Calculated properties

PbHgSr in #186, r2SCAN structure
functional: LAK
average carrier speed at the Fermi level: 6.05 ×10⁵ m/s

CaGaN in P4/nmm, r2SCAN structure
functional: DFT-r2SCAN
average carrier speed at the Fermi level: 9.21 ×10⁵ m/s

cubic nickel diarsenide, r2SCAN structure
functional: DFT-HSE06
average carrier speed at the Fermi level: 4.67 ×10⁵ m/s

GaPdLi2 in #216, r2SCAN structure
functional: DFT-HSE06
average carrier speed at the Fermi level: 11.0 ×10⁵ m/s

Sc3GaC in Pm-3m, r2SCAN structure
functional: DFT-HSE06
remark: its Fermi surface is small, so slight doping could change this greatly
average carrier speed at the Fermi level: 3.20 ×10⁵ m/s

Cs (cesium) in #229, r2SCAN structure
functional: DFT-HSE06
average carrier speed at the Fermi level: 6.84 ×10⁵ m/s

In4Pd2Y5 in #55, r2SCAN structure, axes c < a < b
functional: DFT-r2SCAN
average carrier speed at the Fermi level: 3.91 ×10⁵ m/s

Nb3Se4 in P63/m, r2SCAN structure
functional: LAK
average carrier speed at the Fermi level: 2.92 ×10⁵ m/s